DFT results

Within GGA-PBEsol, tetragonal Fe<sub>4</sub>CrB<sub>2</sub>Si [I4/mcm] is found to have a density of electronic states g(E) within roughly 0.4 eV on either side of the Fermi level of 0.966 states/eV per atom, a spin polarisation in the vicinity of the Fermi level of -15.05 % and a largest single-site spin moment (m<sub>max</sub>) of 1.329 Bohr magnetons.
Within DFT-LDA, a (100)-oriented film of W<sub>3</sub>Ge<sub>2</sub>Si<sub>4</sub> (~12 Å thick ({112} of the parent tetragonal lattice), outermost Si replaced by Pt) is found to have a mean NN distance of 2.496 angstrom, a geometric thickness (center to center of the outermost atoms) of 11.38 angstrom and a substituent–host nearest-neighbor distance in the film of 2.393 angstrom.